Q: What does HSE06 ΔSCF on r²SCAN+rVV10 geometries give for a Hf atom (bonded to 3 N and 5 C, and to 2 O of the surface) of intact adsorbed HfCp(NMe2)3 on HfO2(001) (monoclinic, clean surface) (areal coverage of 0.95 per square nanometer) (remark: its lab check passed, but had no case like this; the surface is metastable, as it has a lower form; partly dissociated, with a bond stretched by over 18%; a bond of the surface opens; less sure for a transition metal in a compound)?
A: The Hf 4f7/2 relative binding energy (substrate line set to zero) is -0.80 eV.

Task: estimate the HSE06 ΔSCF on r²SCAN+rVV10 geometries result for a Hf atom (bonded to 4 N, and to 3 N of the surface) of intact adsorbed Hf(NEtMe)4 on bare β-Si3N4(0001) (coverage 0.67 per nm²) (remark: not checked against measurements; the surface is metastable, as it has a lower form; partly dissociated, with a bond stretched by over 18%; less sure, as electrons probably drifted into a level that the hole pulls down; less sure for a transition metal in a compound).
Answer: Hf 4f7/2 binding energy shift relative to Hf bonded to 4 N in gas-phase Hf(NEtMe)4 2.02 eV

Q: What does r²SCAN ΔSCF on r²SCAN+rVV10 geometries give for a Hf atom (bonded to 4 I, and to 2 O of the surface) of intact adsorbed HfI4 on ZrO2(-111) (monoclinic, clean surface) (areal coverage of 0.75 per square nanometer) (remark: not checked against measurements; less sure for a transition metal in a compound)?
A: The Hf 4f7/2 CLS relative to Hf coordinated to 4 I in an isolated HfI4 molecule is -1.64 eV, the initial-state term of ΔE_B(Hf 4f7/2) relative to Hf attached to 4 I in HfI4 gas is -0.78 eV and the screening contribution to the Hf 4f7/2 binding energy shift with respect to Hf bound to 4 I atoms in gaseous HfI4 is -0.86 eV.